DFT results

RPBE on rescaled r2SCAN geometries gives a free-standing (001) nanofilm (thickness 1.19 nm) of Mo2N [I4_1/amd, no. 141] (18 atomic layers) (remark: this method missed its lab check on elements' work functions) a work function of 3.52 eV. rev-vdW-DF2//r2SCAN+rVV10 predicts that the etch step (*O)3SiF + HF(g) + H2O(g) → (*O)2SiF2 + *OH + H2O(g) (HF breaking the Si-O back bond, with H2O as the proton's relay; biaxially strained by -4%) on α-cristobalite SiO2(101) with 4.9 single silanols per nm² (1.50 nm² cell) (remark: r2SCAN+rVV10 missed its lab check on barriers) has an activation barrier (from the adsorbed state) of 1.38 eV, a transition-state energy (relative to the separated reactants) of 0.16 eV and a reverse barrier (from the adsorbed products) of 0.24 eV. r2SCAN meta-GGA predicts that Mo diffusion in bulk Rh (remark: this method missed its lab check) has an energy of the substitutional Mo above the most stable state of Mo there of 0.00 eV and an energy of the pair of substitutional Mo and a vacancy on Rh sites above the most stable state of Mo there of 1.73 eV. PBEsol on rescaled r2SCAN geometries gives carbon trapped by the nitrogen vacancy in Ta5N6 [P6_3/mcm, no. 193] (remark: not checked against measurements; the real crystal is probably full of vacancies, unlike this ideal one) a log10 of the vacancies per host atom needed to trap half of the C (100 °C) of -73.9, a log10 of the vacancies per host atom needed to trap half of the C (400 °C) of -41.1 and a log10 of the vacancies per host atom needed to trap half of the C (800 °C) of -25.9. HSE06 on r2SCAN geometries gives an O atom (bonded to 3 Ga; 3.17 Å from the defect) at an O vacancy with one H 2.3 Å away (charge -1; as H on metal; the missing O was bonded to 2 Ga and 1 Zn; the metals nearest to the vacant site are Zn at 1.2 Å, Ga at 1.7 Å, Ga at 2.5 Å, Ga at 3.0 Å and Ga at 3.1 Å) in amorphous Ga-Zn-O with Ga:Zn = 2:1 (remark: such values missed their lab check; a learned potential made the glass; metals trap two of the electrons) a quadrupole coupling C_Q of ¹⁷O of 5.45 MHz. DFT-LDA predicts that perovskite BaTiO3 with 1 Cd for Ba in 8 formula units (stress-free, space group Amm2, pseudocubic axes a ≤ b ≤ c) (remark: the same calculation in r2SCAN+rVV10 missed its lab check; functionals give different space groups; the cell is polar, so this may be a frozen ferroelectric's response; one mode may be slightly unstable) has a soft-mode frequency along a of 61 cm-1, a soft-mode frequency along b of 39 cm-1, a soft-mode frequency along c of 39 cm-1, a soft-mode share of the ionic permittivity along a of 0.83, a soft-mode share of the ionic permittivity along b of 0.29 and a soft-mode share of the ionic permittivity along c of 0.29. HSE06 hybrid DFT predicts that a Pt atom occupying a Si lattice site in β-SiC (3C polytype, charge +1, spin 1/2, about C1 symmetry, nucleus: Pt with 4 C at 2.01 to 2.03 Å, part of the defect and with the most spin) has a net spin on the atom (in its Voronoi cell) of 0.285 electrons, a net s spin on the atom (in its PAW sphere) of -0.002 electrons, a net p spin on the atom (in its PAW sphere) of 0.031 electrons and a net d spin on the atom (in its PAW sphere) of 0.172 electrons. r2SCAN ΔSCF on r2SCAN+rVV10 geometries gives a Cl atom (bonded to Si; accepting an H bond from O) of intact adsorbed SiHCl3 on hydroxylated wz-ZnO(0001) (5.6 μ-OH nm⁻²) (coverage 0.92 per nm²) (remark: not checked against measurements; the slab has an unscreened polarization field; at best metastable, as a reacted form is lower; a bond of the surface opens) a core-level Cl 2p3/2 binding-energy shift (relative to Cl bonded to Si in gaseous SiHCl3) of -4.43 eV, an initial-state part of the Cl 2p3/2 shift (relative to Cl bonded to Si in gaseous SiHCl3) of -2.96 eV and a final-state (screening) part of the Cl 2p3/2 shift (relative to Cl bonded to Si in gaseous SiHCl3) of -1.47 eV. HSE06 hybrid DFT gives the H–Y complex (H(i)–Y(Hf)) in HfO2 [Pca2_1, no. 29] (charge +1, spin 1/2, about C1 symmetry, nucleus: Hf with 7 O at 2.09 to 2.25 Å, 2.1 Å from the atom with the most spin) (remark: the electron may be partly the host's own; the isotropic part lacks core polarization) an isotropic ¹⁷⁷Hf hyperfine coupling a of -18.4 MHz and an axial ¹⁷⁷Hf hyperfine coupling b (A∥ = a + 2b) of -0.63 MHz. ωB97M-V//ωB97X-D3(BJ) (ωB97X-V for some structures) gives the pre-reaction complex of the gas-phase oxidative addition Ru(C6H6) + HBr → RuH(C6H6)Br (triplet) (remark: not checked against measurements) an enthalpy at 298 K relative to the separated reactants of -52.9 kJ/mol. HSE06 on r2SCAN geometries gives a Zn atom (bonded to 4 O; 2.94 Å from the defect) at an O vacancy with one H 3.9 Å away (charge -1; as H on metal; the missing O was bonded to 4 Zn; the metals nearest to the vacant site are Zn at 1.6 Å, Zn at 1.8 Å, Zn at 1.9 Å, Zn at 2.1 Å and Zn at 2.9 Å) in amorphous Ga-Zn oxide (Ga:Zn = 1:2) (remark: such values missed their lab check; a learned potential made the glass; it may ionize in a larger cell; metals trap two of the electrons, and in HSE06 such forms are almost never as stable as charge +1) a quadrupole coupling C_Q of ⁶⁷Zn of 19.2 MHz. r2SCAN + T-matrix and Boltzmann transport gives a P atom occupying a Zn lattice site in zinc-blende ZnTe (charge +1, no free-carrier scattering, 1e20 defects/cm³) (remark: this method missed its lab check on dopants that give free carriers; the defect's scattering is probably a little low) a lattice thermal conductivity at 200 K of 9.90 W/(m K), a lattice thermal conductivity at 400 K of 5.92 W/(m K) and a lattice thermal conductivity at 600 K of 4.19 W/(m K). ωB97X-D3(BJ) gives gaseous Se(NH2)(NEt2) (name: amido(diethylamido)selenium) a zero-point energy of 4.537 eV. HISS gives a missing O atom in rhombohedral perovskite LaAlO3 (net spin 0 μB at charge +2 and 1 μB at charge +1) a mass-weighted displacement ΔQ between the charge states (+2/+1) of 2.94 amu^½ Å and a largest displacement of an atom between the charge states (+2/+1) of 0.15 Å. ωB97M-V//ωB97X-D3(BJ) predicts that the gas-phase dissociation Co(EtCp)(OH) → Co(OH) + EtCp (remark: not checked against measurements; spin-contaminated) has a bond dissociation energy at 0 K of 3.42 eV. HSE06 hybrid DFT predicts that interstitial H near the interface of SiO2 on relaxed Si0.25Ge0.75(001) (8.7 Å into the Si0.25Ge0.75 from interface 1, bonded to 1 Ge + 1 Si at charge +1, bonded to 1 Si at charge -1) (remark: one site in one model; shallow levels aren't counted; its depth differs with its charge) has a stable charge with the Fermi level at the VBM of Si0.25Ge0.75 of 1 e and a stable charge with the Fermi level at the CBM of Si0.25Ge0.75 of -1 e. PBEsol with a finer k-mesh on r2SCAN+rVV10 geometries gives an orthorhombic (Pca2_1) Hf0.5Zr0.5O2(001) ferroelectric capacitor with Ti-terminated TiN(111) electrodes at zero bias (8 cation planes thick, ordered alloy, rock-salt TiN strained to fit the film, single domain, polarization counted from cubic fluorite, with Ga in place of all the outermost cations and 1/2 O removed for each outermost cation at its top interface, polarized toward the top interface) (remark: the same calculation in HSE06 missed its lab check; an interface reacted) an electron barrier (interface that the polarization points away from) of 0.81 eV, an electron barrier (interface that the polarization points toward) of 1.38 eV, a hole barrier (interface that the polarization points away from) of 3.24 eV and a hole barrier (interface that the polarization points toward) of 2.67 eV. LAK on r2SCAN geometries predicts that an O atom (bonded to 2 Ga and 1 Zn; 3.13 Å from the defect) at an O vacancy (charge 0; the missing O was bonded to 3 Ga; nearest metals Ga at 1.5 Å, Ga at 1.5 Å, Ga at 2.4 Å, Ga at 2.9 Å and Ga at 3.3 Å) in amorphous Ga-Zn oxide (Ga:Zn = 5:1) (remark: such values missed their lab check; a learned potential made the glass) has a quadrupole coupling C_Q of ¹⁷O of 6.09 MHz. r2SCAN+rVV10//rev-vdW-DF2 gives the reaction Al(CH3CH(CH2)CH3)2(Cp)* → Al(CH3CH(CH2)CH3)(Cp)* + CH3CH(CH2)CH3* on Al/Ru-terminated RuAl(110) (remark: the same calculation in rev-vdW-DF2 missed its lab check; the barrier may be too low, as DFT didn't follow the whole path; the slab's lower magnetic state isn't used) an energy of the transition state relative to the gas-phase reactant of -3.16 eV. HSE06 hybrid DFT gives the Sc–Hf complex (Sc(Al)–Hf(Al)) in wurtzite AlN [P6_3mc, no. 186] (in its lowest form at each charge) (remark: not checked against measurements) a change in formation energy at a hydrostatic volume change of -1.5% (charge -1, Fermi level at the valence band top) of 339 meV, a change in formation energy at a hydrostatic volume change of +1.5% (charge -1, Fermi level at the valence band top) of -333 meV, a change in formation energy at -2% biaxial strain in the (001) plane (charge -1, Fermi level at the valence band top) of 1130 meV, a change in formation energy at +2% biaxial strain in the (001) plane (charge -1, Fermi level at the valence band top) of -1155 meV, a change in formation energy at -1% strain under uniaxial stress along [100] in the most favourable orientation (charge -1, Fermi level at the valence band top) of 204 meV and a change in formation energy at +1% strain under uniaxial stress along [100] in the most favourable orientation (charge -1, Fermi level at the valence band top) of -214 meV. DD-PBE0 on HSE06 geometries predicts that the N–Cl complex (N(O)–Cl(O)) in m-ZrO2 (charge +1, spin 1/2, on the O site with 3 Zr at a mean 2.09 Å and the O site with 3 Zr at a mean 2.09 Å, about C1 symmetry, nucleus: Zr with 5 O at 2.05 to 2.19 Å, 1 N at 2.23 Å and 1 Cl at 2.45 Å, 2.23 Å from the atom with the most spin) (remark: this charge is never the stable one) has a quadrupole coupling eQVzz/h of ⁹¹Zr of -31.1 MHz and a net spin on the atom (in its Voronoi cell) of -0.010 electrons. HSE06 hybrid DFT gives La on Hf's site in HfZrO4 [Pc] (net spin 1 μB at charge 0 and 0 μB at charge -1) (remark: the same atoms are lower as another defect; such barriers missed their lab check, and real ones can be far lower) a classical capture barrier from the configuration-coordinate curves (electron capture at charge 0) of 1.50 eV. RPBE predicts that Ir self-diffusion along the coincidence interface of Ir(111) with bcc Ta(110) (matched at 6:5 surface cells, rotated by 19.5°, Ta strained by 0.8% and -1.3%) (remark: the same calculation in r2SCAN missed its lab check; an idealized interface; metastable, as the host can rebuild around the defect) has a formation energy of the Ir vacancy of 1.36 eV. HSE06 on r2SCAN geometries predicts that an In atom (bonded to 5 O at 2.06 to 2.30 Å) in amorphous 1:1:2 indium-gallium-zinc oxide (defect-free, quenched sample 7) (remark: such values missed their lab check, which had only other elements; a learned potential made the glass) has a quadrupole coupling C_Q of ¹¹⁵In of 342 MHz. r2SCAN+rVV10 gives the reaction Nb-O + H2S → Nb-SH + H-O of one molecule with one Nb-O bond in non-crystalline Nb2O5 (at one 2.01 Å bond picked for a low transition state, with the attacked Nb bonded to 5 O, and the leaving O to 2 Nb at an angle of 151° to the bond, in the product) (remark: a learned potential made the glass; other bonds change too; the attacked bond doesn't fully break) a distance from the attacked Nb to the leaving O of 2.19 Å, a distance from the attacked Nb to the molecule's S of 2.84 Å, a distance from the molecule's S to the transferred H of 4.07 Å and a distance from the leaving O to the transferred H of 1.02 Å. RPBE//rev-vdW-DF2 gives the reaction OCFO* → CFO* + O* on Ir(100) an activation barrier from the adsorbed reactant of 0.96 eV. PBEsol (partly with r2SCAN force constants) + T-matrix and Boltzmann transport predicts that Co in an interstitial position in diamond cubic Si (charge +1, 2 unpaired electrons, no free-carrier scattering, 1e20 defects/cm³) (remark: the same calculation in r2SCAN missed its lab check on dopants that give free carriers; leaves out scattering by the defect's spin or reorientation; sensitive to a small gap between the defect's levels) has a lattice thermal conductivity at 200 K of 109 W/(m K), a lattice thermal conductivity at 400 K of 55.5 W/(m K) and a lattice thermal conductivity at 600 K of 37.8 W/(m K). r2SCAN+rVV10 gives a bilayer of BiTeBr (Te-Bi-Br from the bottom) in AbC AcB stacking (sites lettered from the bottom, anions in capitals) (remark: not checked against measurements) a calculated band gap of 1.21 eV. RPBE//r2SCAN+rVV10 gives the reaction O-H* + Ga2Cl6 → O-Ga2Cl5* + HCl (first ligand exchange) on hydroxylated α-Al2O3(0001) with 15.3 bridging OH/nm² (1.37 nm² cell) (remark: not checked against measurements) a reaction energy (from the separated reactants to the separated products, at the best site found) of 0.29 eV. HSE06 + transition-state theory with a kT/h prefactor gives the oxygen vacancy near the interface between a HfO2/SiO2 stack and Si0.75Ge0.25(001) strained to the silicon lattice (0.7 Å into the amorphous SiO2 from interface 1, the upper (001) face of Si0.75Ge0.25 against SiO2, total charge 0, reaction: Si-Si + HF → Si-F + H-Si) (remark: one path at one site in one model; the products have a lower arrangement; not checked against measurements) a log10 of the zero-point-corrected reverse rate per second (at 125 °C) of -21.3 and a log10 of the zero-point-corrected reverse rate per second (at 400 °C) of -7.1. r2SCAN meta-GGA gives an O atom (bonded to 4 In; to 3 In without the defect; 3.22 Å from the defect) at interstitial H (charge -1; as a hydroxyl; nearest metals In at 2.4 Å, In at 2.5 Å, In at 2.7 Å, In at 2.9 Å and Ga at 3.2 Å) in amorphous 10:1:1 indium-gallium-zinc oxide (remark: such values missed their lab check; a learned potential made the glass; it may ionize in a larger cell; metals trap two of the electrons, and in HSE06 such forms are almost never as stable as charge +1; includes a lasting rearrangement of the glass) a quadrupole coupling C_Q of ¹⁷O of -2.02 MHz and a field-gradient asymmetry η of 0.18. rev-vdW-DF2 gives Cl diffusion along the coincidence interface of Cu(111) with two sheets of 2H-MoS2 (matched at 19:12 surface cells, rotated by 6.6°, MoS2 strained by -0.2% and -0.2%) (remark: the same calculation in r2SCAN missed its lab check; an idealized interface) a segregation energy from its most stable site in bulk Cu (negative if bound) of -1.32 eV.